First-principles data

Calculations on the reactant complex of the gas-phase abstraction TiCpCl3 + SiCl3 → TiCpCl2 + SiCl4 (doublet) with ωB97X-D3(BJ) yield a Ti-Cl distance (bond that the reaction breaks) of 2.22 Å, a Ti-Cl Mayer bond order (bond that the reaction breaks) of 1.08, a Si-Cl distance (bond that the reaction forms) of 3.27 Å and a Si-Cl Mayer bond order (bond that the reaction forms) of 0.06.